Calculated properties

With PBEsol+DMFT, we obtain for Hg2Mn2S3Te [Pm, No. 6] a maximum long-time d-shell magnetic moment in the paramagnetic phase of 4.734 μ_B and a maximum instantaneous local moment of a d shell of 4.763 μ_B.

Calculations on CoPSe [P213] with PBEsol+DMFT yield a maximum long-time d-shell magnetic moment in the paramagnetic phase of 0.047 μ_B and a maximum instantaneous local moment of a d shell of 1.325 μ_B.

Calculations on CrMo2W [P4/mmm, No. 123] with PBEsol+DMFT yield a maximum long-time d-shell magnetic moment in the paramagnetic phase of 0.185 μ_B, a maximum instantaneous local moment of a d shell of 1.943 μ_B and a mass enhancement factor of 1.151.

Calculations on MnFe2Ga [Fm-3m] (on the lattice of MnFe2Si) with PBEsol+DMFT yield a maximum long-time d-shell magnetic moment in the paramagnetic phase of 2.321 μ_B and a maximum instantaneous local moment of a d shell of 2.772 μ_B.

Calculations on L12 Ir3V (6 GPa) with PBEsol+DMFT yield a maximum long-time d-shell magnetic moment in the paramagnetic phase of 0.141 μ_B, a maximum instantaneous local moment of a d shell of 1.811 μ_B and a mass enhancement factor of 1.091.

Calculations on Pd2V [Cmcm, No. 63] (constrained to the VCu2 lattice) with PBEsol+DMFT yield a maximum long-time d-shell magnetic moment in the paramagnetic phase of 0.468 μ_B, a maximum instantaneous local moment of a d shell of 1.971 μ_B and a mass enhancement factor of 1.389.

With PBEsol+DMFT, we obtain for AlMo6Si [Pm-3, No. 200] a maximum long-time d-shell magnetic moment in the paramagnetic phase of 0.063 μ_B, a maximum instantaneous local moment of a d shell of 1.747 μ_B and a mass enhancement factor of 1.096.

Calculations on Ru with PBEsol+DMFT yield a maximum long-time d-shell magnetic moment in the paramagnetic phase of 0.089 μ_B, a maximum instantaneous local moment of a d shell of 1.585 μ_B and a mass enhancement factor of 1.188.